DFT (r2SCAN) gives Mg2GaSbO6 (space group R3) an ε∞ (r2SCAN) of 3.45.

DFT (r2SCAN) gives SnNb2O6 (space group C2/c) an ε∞ (r2SCAN) of 6.31.

DFT (r2SCAN) gives AgZnInSe₃ (space group I-42d) an ε∞ (r2SCAN) of 7.64.

DFT (r2SCAN) gives Sr₃Ga₃Ge₂TaO₁₄ (space group P321) an ε∞ (r2SCAN) of 3.38.